DFT results

Calculations on oxygen vacancy near the interface of silicon (001) with SiO₂ (0.2 Å into the Si from interface 2, at a site bonded to 2 Si) with r2SCAN (remark: one site in one model; one charge is only metastable; the same calculation in HSE06 missed its lab check) yield an energy of the +2/+1 charge transition level above the valence-band maximum of silicon of -0.34 eV, an energy of the +2/0 charge transition level above the valence-band maximum of silicon of -0.81 eV and an energy of the +1/0 charge transition level above the valence-band maximum of silicon of -1.27 eV. With HISS, we obtain for an O vacancy near an interface of the HfO₂/SiO₂/Si(110) stack (1.6 Å into the amorphous SiO2 from interface 2, the first interface of SiO2 with HfO2, at a site bonded to 2 Si) (remark: one site in one model; a metastable level in HSE06; not converged with the cell's size; the same calculation in HSE06 missed its lab check) an energy of the +2/+1 charge transition level above the valence-band maximum of silicon of 0.61 eV.